Simulation summary

SiH3SiH2SiH2 adsorbed at 1.8 C6H6 nm⁻² precoverage on the Si-terminated tetragonal MoSi2(112) surface (slab cell with a surface area of 1.65 nm²) was studied in r²SCAN+rVV10//rev-vdW-DF2 (remark: the same calculation in rev-vdW-DF2 missed its lab check on clean surfaces; an adsorbed state may be short-lived; the clean surface's cell may differ in width), where its weakening of adsorption relative to the clean surface (positive if weaker) equals 0.27 eV.
Within HSE06 hybrid DFT, an As substitutional on O in baddeleyite (zirconium dioxide) (O site, CN = 3 (Zr), d_avg = 2.09 Å, M = 1 μB (q = 0), 0 μB (q = -1)) (remark: it has rearranged away from the named sites; one charge is never the lowest (negative U); such values missed their lab check) is found to have a lattice relaxation energy in charge state 0, starting from the relaxed structure of charge state -1 of 0.89 eV, a dimensionless Huang–Rhys coupling constant S for the defect relaxing in charge state 0 from its charge -1 geometry of 22, an effective mode energy in charge state 0, one-dimensional 0/-1 configuration coordinate of 32 meV, a lattice relaxation energy in charge state -1, starting from the relaxed structure of charge state 0 of 0.91 eV, a dimensionless Huang–Rhys coupling constant S for the defect relaxing in charge state -1 from its charge 0 geometry of 22 and an effective mode energy in charge state -1, one-dimensional 0/-1 configuration coordinate of 34 meV.
Within RPBE, a-Al2O3/a-SiO2 interface with a nearby oxygen vacancy (0.5 Å into the amorphous SiO2 from interface 1, total charge 0, reaction: the O vacancy + H2 → 2 H on its cations) (remark: one path at one site in one model; not checked against measurements) is found to have a ΔE_IS vs. neutral site + H2(g) of 0.16 eV, an apparent activation energy relative to the separated neutral site and gas-phase H2 of 2.74 eV and a final-state energy relative to the isolated neutral site and gas-phase H2 of 0.21 eV.
A Be–Be defect pair (Be_C–Be_C) in cubic diamond (carbon) (ground-state configuration in each charge state) was studied in HSE06 hybrid DFT, where its lowest principal value of the force dipole tensor at defect charge q = 0 (positive when it dilates the crystal) equals 1.4 eV, its intermediate eigenvalue of the elastic dipole tensor in charge state 0 (positive for lattice expansion) equals 25.1 eV and its highest principal component of the elastic dipole tensor, P_max (charge state 0, positive for expansion of the host) equals 25.1 eV.
The ligand transfer F* + Ga(CH3)3 → CH3* + GaF(CH3)2, which hands CH3 to a top Sn atom (originally bonded to 6 F) on SnF4(001) slab (1.65 nm² slab cell) was studied in HSE06-D3(BJ)//r²SCAN+rVV10 (remark: not checked against measurements; its electronic state is in doubt), where its energy of adsorption before the reaction step (negative if bound) equals -0.37 eV.
Reacted Si2H6 (split into ClH3Si (with Cl from the slab, with no bond to the surface) and SiH3 (on Ge)) on Si0.5Ge0.5(100)-(2×1), with one Cl on each dimer atom (coverage 0.82 per nm²) was studied in r²SCAN on r²SCAN+rVV10 geometries (remark: one random arrangement of the alloy; other products may be lower), where its adsorbate-induced vacuum level shift relative to the adsorbate-free surface equals -0.08 eV.
Within r²SCAN on r²SCAN+rVV10 geometries, an O atom (in O2; bonded to O, and to Si of the surface) of reacted O3 (split into O (on N) and O2 (on Si)) on amorphous Si3N4 (F: 4.3 nm⁻², NH: 4.3 nm⁻²) (adsorbed at an areal density of 0.86/nm²) (remark: one small patch, and a learned potential made the glass; the surface is metastable, as it has a lower form; other products may be lower) is found to have a Q_Bader of O (ground state) of -0.78 e, a final-state Bader charge of O, including the core-hole charge of -0.46 e and an adsorbate Bader electron gain in the core-hole state (overstates charge transfer) of 0.37.
Within rev-vdW-DF2, an ordered monolayer of the sulfonic acid C18H38O3S (R-SO3H → RSO3* + ½ H2, R = octadecyl) on bare (111)-oriented platinum surface (areal density 4.28 nm⁻², 2-molecule supercell) (remark: this kind of calculation missed its lab check; such changes were mostly too negative; includes a rearrangement of the surface) is found to have a ΔΦ of -1.49 eV.
Within HSE06 ΔSCF on r²SCAN+rVV10 geometries, an I atom (in HI2OTi; bonded to Ti; accepting an H bond from O; one of 2 alike) of the adsorbed product of the step O-TiI3* + H2O → O-TiI2(OH)* + HI (earlier: TiI4 binds at O-H and loses I as HI) on (001)-oriented anatase TiO2 after surface hydroxylation (4.7 × 10¹⁴ terminal OH groups/cm²) (adsorbed at an areal density of 0.78/nm²) (remark: not checked against measurements; the real surface's full reconstruction is left out; the product may have lower forms) is found to have a core-level I 3d5/2 binding-energy shift (relative to I bonded to Ti in gaseous titanium tetraiodide) of -1.59 eV.
A surface O atom (bonded to H and La, and to Ta of the adsorbate; donating an H bond to O; 0.3 Å above the adsorbate-free surface's top heavy atom) beside the adsorbed product of the step O-Ta(NMe2)4* + H2O → O-Ta(NMe2)3(OH)* + HNMe2 (earlier: Ta(NMe2)5 binds at O-H and loses NMe2 as HNMe2) on hydroxylated hexagonal La2O3(0001) with a surface OH concentration of 10.0 × 10¹⁴ cm⁻² (adsorbed at an areal density of 0.83/nm²) was studied in HSE06 ΔSCF on r²SCAN+rVV10 geometries (remark: its lab check passed, but had no case like this; one of several forms of this termination; the surface is metastable, as it has a lower form; the substrate's O line converged slowly; the product may have lower forms; a little less sure, as it converged slowly), where its O 1s chemical shift referenced to the substrate's own O 1s line equals 2.29 eV.
Within r²SCAN+rVV10, La on Mg's site in Mg3CdTe4 [P-43m] (an ordered alloy) is found to have a net atomic charge of La from Bader analysis, defect charge state +1 of 1.77 e.
Within r2SCAN meta-GGA, GaSb (F-43m) with Si on 6.25% of the Ga sites (1.1×10²¹ cm⁻³) (periodic array of neutral dopants, at the undoped r2SCAN+rVV10 lattice, no spin-orbit coupling) (remark: the same calculation in HSE06 missed its lab check) is found to have a theoretical energy gap change of the dopant-free host with an equal number of excess electrons in a homogeneous neutralizing background of 0.000 eV.
Within ωB97M-V/SMD//B3LYP-D4 with no outer waters, [Bi(C6H6O7)(H2O)5]+ (solvent: water) (distorted dodecahedral, singlet, ligand bound by 1 alcohol OH and 2 carboxyl O, protonated at carboxyl O and coordinated alcohol O; ligand, in any protonation state: citrate) is found to have a Wiberg bond index between Bi and the carboxyl O of the ligand of 0.39, a Wiberg bond order from Bi to the ligand's alcohol OH of 0.22, a WBI_min(Bi–OH2) of 0.15 and a greatest Bi–O_w Wiberg index among the water ligands of 0.23.
Within r²SCAN+rVV10//rev-vdW-DF2, Al(CH3)2Cl adsorbed on Al-terminated Al3Ti(110) precovered with 10.0 Cl per nm² (1.4 nm² cell) (remark: the same calculation in rev-vdW-DF2 missed its lab check on clean surfaces; the surface itself rearranges; the layer rearranges into a lower form than its reference; an adsorbed state may be short-lived; may include a further rebuilding of the surface) is found to have a binding energy to the surface (negative if bound) of 2.54 eV.
Within r²SCAN+rVV10, the removal of one surface atom as GaCl(g) on GaAs(110) slab with 4.4 HCl per nm² adsorbed on its originally bare surface (1.35 nm² slab cell) (remark: not checked against measurements; an upper bound) is found to have an E_removal (easiest site found, any ligands from the surface) of 3.66 eV.
A top Al atom (originally bonded to 3 O) carrying 3 Cl and 1 TMEDA (the surface has 3 H on its O atoms; TMEDA = tetramethylethylenediamine) on pristine amorphous Al2O3 surface (1.11 nm² slab cell) was studied in r²SCAN+rVV10 (remark: a state may be metastable; crowded by its periodic images; one patch of a glass that a learned potential made), where its outward shift of the Al atom equals 1.11 Å and its N_b(Al–surface), remaining equals 2.